transition-state theory on rev-vdW-DF2//r²SCAN+rVV10 gives the reaction Hf(NMe2)4 → Hf(NMe2)3* + NMe2* (Hf(NMe2)4 = tetrakis(dimethylamido)hafnium) at a full inhibitor layer of 3-hexyne (bound by hexyne → C6H9* + ½ H2; 2.7 per nm²), less one molecule per cell, on bare Cu(111) surface (supercell area 1.48 nm², p_gas = 10 Pa) (remark: not checked against measurements; an unconfirmed saddle; the inhibitors move aside, over an unknown barrier; the product can fall back, so it assumes a further step that takes 1 s; with estimated vibrations) a log10 of the net turnover frequency in s⁻¹ at 150 °C, neglecting competing reactions of -27.9, a log10 of the net turnover frequency in s⁻¹ at 250 °C, neglecting competing reactions of -26.1 and a log10 of the net turnover frequency in s⁻¹ at 350 °C, neglecting competing reactions of -24.8.
transition-state theory on r²SCAN+rVV10 gives the reaction [C7H17NO2Si]H* + Hf(NMe2)4 → [C7H17NO2Si]Hf(NMe2)3* + HNMe2 (Hf(NMe2)4 = tetrakis(dimethylamido)hafnium) at a full inhibitor layer of (3-aminopropyl)triethoxysilane (bound by APTES + H* → SiC7H18NO2* + C2H6O; 1.4 per nm²), less one molecule per cell, on a-SiO₂ (4.1 OH/nm²) (supercell area 1.45 nm², p_gas = 10 Pa) (remark: not checked against measurements; one patch of a glass that a learned potential made; other bonds change too; the slab has a lower form; with estimated vibrations) a log10 of the net turnover frequency in s⁻¹ at 150 °C, neglecting competing reactions of -2.0, a log10 of the net turnover frequency in s⁻¹ at 250 °C, neglecting competing reactions of -2.7 and a log10 of the net turnover frequency in s⁻¹ at 350 °C, neglecting competing reactions of -3.1.
transition-state theory on rev-vdW-DF2//r²SCAN+rVV10 predicts that the reaction benzotriazole → C6H5N3* (with its ring open) on bare Ru(0001) surface (supercell area 1.01 nm², p_gas = 10 Pa) (remark: this method missed its lab check on sticking probabilities) has a log10 of the net turnover frequency in s⁻¹ at 150 °C, neglecting competing reactions of 4.4, a log10 of the net turnover frequency in s⁻¹ at 250 °C, neglecting competing reactions of 4.3, a log10 of the net turnover frequency in s⁻¹ at 350 °C, neglecting competing reactions of 4.3 and a log10 of the net turnover frequency in s⁻¹ at 450 °C, neglecting competing reactions of 4.3.
transition-state theory on HSE06-D3(BJ)//r²SCAN+rVV10 predicts that the reaction N-H* + Hf(NMe2)4 → N-Hf(NMe2)3* + HNMe2 (Hf(NMe2)4 = tetrakis(dimethylamido)hafnium) at a full inhibitor layer of CF3COOH (bound by CF3COOH + NH2* → C2O2F3* + NH3; 3.4 per nm²), less one molecule per cell, on a-Si₃N₄ with 4.3 NH₂/nm² and 4.3 NH/nm² (supercell area 1.16 nm², p_gas = 10 Pa) (remark: not checked against measurements; its edge-sharing tetrahedra may be unusually reactive; one patch of a glass that a learned potential made; the slab has a lower form; with estimated vibrations) has a log10 of the net turnover frequency in s⁻¹ at 150 °C, neglecting competing reactions of -7.8, a log10 of the net turnover frequency in s⁻¹ at 250 °C, neglecting competing reactions of -7.5 and a log10 of the net turnover frequency in s⁻¹ at 350 °C, neglecting competing reactions of -7.2.
transition-state theory on rev-vdW-DF2//r²SCAN+rVV10 predicts that the reaction HexSH → C6H13S* + H* (by S-H scission; HexSH = hexanethiol) on a-HfO₂ (6.7 OH/nm²) (supercell area 1.19 nm², p_gas = 10 Pa) (remark: this method missed its lab check on sticking probabilities; one patch of a glass that a learned potential made; other bonds change too; the product can fall back, so it assumes a further step that takes 1 s; with estimated vibrations) has a log10 of the net turnover frequency in s⁻¹ at 150 °C, neglecting competing reactions of -6.0, a log10 of the net turnover frequency in s⁻¹ at 250 °C, neglecting competing reactions of -7.7, a log10 of the net turnover frequency in s⁻¹ at 350 °C, neglecting competing reactions of -8.8 and a log10 of the net turnover frequency in s⁻¹ at 450 °C, neglecting competing reactions of -9.6.
transition-state theory on optB88-vdW//r²SCAN+rVV10 predicts that the reaction Ru(EtCp)2 → C14H17Ru* + H* (by C-H scission, and then H2O leaves to the gas; Ru(EtCp)2 = bis(ethylcyclopentadienyl)ruthenium) at a full inhibitor layer of acetylacetone (enol) (bound by Hacac + OH* → C5H7O2* + H2O; 2.8 per nm²), less one molecule per cell, on OH-covered wurtzite CoO(0001) (5.7 bridging OH/nm²) as a model for the native oxide on Co (supercell area 1.40 nm², p_gas = 10 Pa) (remark: not checked against measurements; an unconfirmed saddle; this method nearly closes the oxide's gap; with estimated vibrations) has a log10 of the net turnover frequency in s⁻¹ at 150 °C, neglecting competing reactions of -6.4, a log10 of the net turnover frequency in s⁻¹ at 250 °C, neglecting competing reactions of -4.6 and a log10 of the net turnover frequency in s⁻¹ at 350 °C, neglecting competing reactions of -3.5.
transition-state theory on rev-vdW-DF2//r²SCAN+rVV10 predicts that the reaction Ru(tmm)(CO)3 → Ru(tmm)(CO)2* + CO (Ru(tmm)(CO)3 = tricarbonyl(trimethylenemethane)ruthenium) at a full inhibitor layer of bis(dimethylamino)dimethylsilane (bound by SiMe2(NMe2)2 + H* → SiC4H12N* + C2H7N; 2.3 per nm²), less one molecule per cell, on hydroxylated (1̄11) surface of monoclinic ZrO₂, with 4.5 bridging OH groups per nm² (supercell area 1.33 nm², p_gas = 10 Pa) (remark: not checked against measurements; an unconfirmed saddle; with estimated vibrations) has a log10 of the net turnover frequency in s⁻¹ at 150 °C, neglecting competing reactions of -10.2, a log10 of the net turnover frequency in s⁻¹ at 250 °C, neglecting competing reactions of -8.3 and a log10 of the net turnover frequency in s⁻¹ at 350 °C, neglecting competing reactions of -7.0.
transition-state theory on optB88-vdW//r²SCAN+rVV10 predicts that the reaction HBpin → C6H12BO2* + H* (by C-H scission, on the surface's metal atoms; HBpin = pinacolborane) on pristine TiN(100) (supercell area 1.16 nm², p_gas = 10 Pa) (remark: r2SCAN+rVV10 missed its lab check on sticking probabilities; assumes that the H is carried off; with estimated vibrations) has a log10 of the net turnover frequency in s⁻¹ at 150 °C, neglecting competing reactions of -11.0, a log10 of the net turnover frequency in s⁻¹ at 250 °C, neglecting competing reactions of -6.7, a log10 of the net turnover frequency in s⁻¹ at 350 °C, neglecting competing reactions of -5.3 and a log10 of the net turnover frequency in s⁻¹ at 450 °C, neglecting competing reactions of -4.8.
transition-state theory on rev-vdW-DF2//r²SCAN+rVV10 predicts that the reaction HfCl4 → HfCl3* + Cl* on amorphous Al₂O₃ slab terminated by 7.2 F per nm² (supercell area 1.11 nm², p_gas = 10 Pa) (remark: this method missed its lab check on sticking probabilities; an unconfirmed saddle; includes a rearrangement of the surface; one patch of a glass that a learned potential made; the product can fall back, so it assumes a further step that takes 1 s; the slab has a lower form; with estimated vibrations) has a log10 of the net turnover frequency in s⁻¹ at 150 °C, neglecting competing reactions of 2.1, a log10 of the net turnover frequency in s⁻¹ at 250 °C, neglecting competing reactions of -1.0, a log10 of the net turnover frequency in s⁻¹ at 350 °C, neglecting competing reactions of -3.1 and a log10 of the net turnover frequency in s⁻¹ at 450 °C, neglecting competing reactions of -4.6.
transition-state theory on HSE06-D3(BJ)//r²SCAN+rVV10 gives the reaction MoCl5 → MoCl4* + Cl* at a full inhibitor layer of 3-hexyne (bound by hexyne + H* → C6H11*; 2.7 per nm²), less one molecule per cell, on a-MoO₃ with 4.1 OH/nm² (Mo native oxide model) (supercell area 1.46 nm², p_gas = 10 Pa) (remark: not checked against measurements; a product has no bond to the surface, and might desorb; its electronic state is in doubt; one patch of a glass that a learned potential made; the product can fall back, so it assumes a further step that takes 1 s; the top may be a constrained point on the way into the layer; with estimated vibrations) a log10 of the net turnover frequency in s⁻¹ at 250 °C, neglecting competing reactions of -1.7, a log10 of the net turnover frequency in s⁻¹ at 400 °C, neglecting competing reactions of -4.7 and a log10 of the net turnover frequency in s⁻¹ at 550 °C, neglecting competing reactions of -6.6.
transition-state theory on r²SCAN+rVV10 gives the reaction Ru(tmm)(CO)3 → Ru(tmm)(CO)2* + CO (Ru(tmm)(CO)3 = tricarbonyl(trimethylenemethane)ruthenium) at a full inhibitor layer of aniline (bound by aniline + OH* → C6H6N* + H2O; 3.9 per nm²), less one molecule per cell, on a-Ta₂O₅ (4.7 OH/nm²) (supercell area 1.27 nm², p_gas = 10 Pa) (remark: not checked against measurements; one patch of a glass that a learned potential made; the slab has a lower form; with estimated vibrations) a log10 of the net turnover frequency in s⁻¹ at 150 °C, neglecting competing reactions of -17.7, a log10 of the net turnover frequency in s⁻¹ at 250 °C, neglecting competing reactions of -14.5 and a log10 of the net turnover frequency in s⁻¹ at 350 °C, neglecting competing reactions of -12.3.
transition-state theory on rev-vdW-DF2//r²SCAN+rVV10 predicts that the reaction [C2H6N]* + HfCpCl3 → Cl* + [C2H6N]Hf(C5H5)Cl2 (HfCpCl3 = trichloro(cyclopentadienyl)hafnium) at a full inhibitor layer of bis(dimethylamino)dimethylsilane (bound by SiMe2(NMe2)2 → SiC4H12N* + C2H6N*; 1.3 per nm²) on bare W(110) surface (supercell area 1.48 nm², p_gas = 10 Pa) (remark: not checked against measurements; a higher saddle may lie on the way; from a constrained structure, not a true saddle; the separated products may be too high; the top may be a constrained point on the way into the layer; with estimated vibrations) has a log10 of the net turnover frequency in s⁻¹ at 150 °C, neglecting competing reactions of -19.6, a log10 of the net turnover frequency in s⁻¹ at 250 °C, neglecting competing reactions of -16.2 and a log10 of the net turnover frequency in s⁻¹ at 350 °C, neglecting competing reactions of -13.9.
transition-state theory on optB88-vdW//r²SCAN+rVV10 gives the reaction Hf(NMe2)4 → C8H23HfN4* + H* (by C-H scission, on the surface's metal atoms; Hf(NMe2)4 = tetrakis(dimethylamido)hafnium) on Mo(110) with a (2×1) overlayer of 0.5 ML O in threefold hollow sites (supercell area 1.12 nm², p_gas = 10 Pa) (remark: r2SCAN+rVV10 missed its lab check on sticking probabilities; a lower path may exist; assumes that the H is carried off; crowded by its periodic images; other bonds change too; the adsorbed molecule has a nearly broken bond; with estimated vibrations) a log10 of the net turnover frequency in s⁻¹ at 150 °C, neglecting competing reactions of 2.8, a log10 of the net turnover frequency in s⁻¹ at 250 °C, neglecting competing reactions of 4.0, a log10 of the net turnover frequency in s⁻¹ at 350 °C, neglecting competing reactions of 4.0 and a log10 of the net turnover frequency in s⁻¹ at 450 °C, neglecting competing reactions of 4.0.
transition-state theory on rev-vdW-DF2//r²SCAN+rVV10 predicts that the reaction Hf(MeCp)2Me2 → Hf(MeCp)2Me* + Me* (Hf(MeCp)2Me2 = dimethylbis(methylcyclopentadienyl)hafnium) on amorphous TiO2 with 4.1 OH per nm² (1.46 nm² cell, gas at 10 Pa) (remark: this method missed its lab check on sticking probabilities; a lower path may exist; one patch of a glass that a learned potential made; the path runs on past a lower product; the product can fall back, so it assumes a further step that takes 1 s; the saddle may be that of another motion; with estimated vibrations) has a log10 of the net turnover frequency in s⁻¹ at 150 °C, neglecting competing reactions of -6.2, a log10 of the net turnover frequency in s⁻¹ at 250 °C, neglecting competing reactions of -8.0, a log10 of the net turnover frequency in s⁻¹ at 350 °C, neglecting competing reactions of -9.2 and a log10 of the net turnover frequency in s⁻¹ at 450 °C, neglecting competing reactions of -10.1.
transition-state theory on r²SCAN+rVV10 predicts that the reaction O-[C3H9Si]* + MoCl5 → O-MoCl4* + [C3H9Si]Cl at a full inhibitor layer of (dimethylamino)trimethylsilane (bound by SiMe3(NMe2) + H* → SiC3H9* + C2H7N; 2.5 per nm²) on model Ru native oxide: disordered RuO₂ overlayer on Ru(0001), 3.8 OH per nm² (supercell area 1.57 nm², p_gas = 10 Pa) (remark: not checked against measurements; from a constrained structure, not a true saddle; one patch of a glass that a learned potential made; other bonds change too; with estimated vibrations) has a log10 of the net turnover frequency in s⁻¹ at 250 °C, neglecting competing reactions of -15.7, a log10 of the net turnover frequency in s⁻¹ at 400 °C, neglecting competing reactions of -12.7 and a log10 of the net turnover frequency in s⁻¹ at 550 °C, neglecting competing reactions of -10.7.
transition-state theory on r²SCAN+rVV10 gives the reaction Ru(tmm)(CO)3 → Ru(tmm)(CO)2* + CO* (Ru(tmm)(CO)3 = tricarbonyl(trimethylenemethane)ruthenium) at a full inhibitor layer of butylphosphonic acid (bound by BuPO3H2 → PC4H10O3* + H*; 3.8 per nm²), less one molecule per cell, on bare C54-TiSi₂(001) slab (supercell area 1.57 nm², p_gas = 10 Pa) (remark: not checked against measurements; a surface atom is drawn up, over an unknown barrier; from a constrained structure, not a true saddle; the product can fall back, so it assumes a further step that takes 1 s; the slab has a lower form; with estimated vibrations) a log10 of the net turnover frequency in s⁻¹ at 150 °C, neglecting competing reactions of -16.2, a log10 of the net turnover frequency in s⁻¹ at 250 °C, neglecting competing reactions of -16.0 and a log10 of the net turnover frequency in s⁻¹ at 350 °C, neglecting competing reactions of -15.9.